When Bi solute in W (space group Im-3m) is calculated with r²SCAN (remark: this method missed its lab check on differences between solutes), the Q_vac (equilibrium, from the most stable site) is 4.83 eV. When dissolved K in Au (space group Fm-3m) is calculated with PBEsol on r2SCAN geometries (remark: the same calculation in r2SCAN missed its lab check on differences between solutes), the Q_vac (equilibrium, from the most stable site) is 0.88 eV.